Calculated properties

- Sb4SSeTe4 (Pm, #6), sheet, 1-layer slab: PBE+D3(BJ) formation energy -0.1 eV/atom
- Hf5GeN8 (R-3m, #166): DFT-PBE formation energy -1.2 eV/atom